Computed values

r2SCAN+rVV10 run on Ag3InTiTe4 (P-43m) finished: computed smallest valence-to-conduction band separation at the same k-point = 1.41 eV, computed band gap in the presence of spin-orbit coupling = 1.20 eV
DFT-r2SCAN run on intermetallic CuZnAl (Imm2) finished: perceptual lightness L* = 90, CIELAB a* (+ red, − green) = -1, b* coordinate in CIELAB colour space = 4, CIE 1976 a,b chroma = 4